Q: What does TM give for YAu2Ge2 (I4/mmm)?
A: The average volume per atom is 19 Å³/atom.

Q: What does r2SCAN meta-GGA give for BeZnSe2 (P-4m2) (-1% uniaxial strain along [001])?
A: The average volume per atom is 20 Å³/atom.

Q: What does HSEsol give for monoclinic Ga3AlNAs3 (#8)?
A: The average volume per atom is 19 Å³/atom.

Q: What does mBEEF give for cubic Zn2Y (#227)?
A: The average volume per atom is 19 Å³/atom.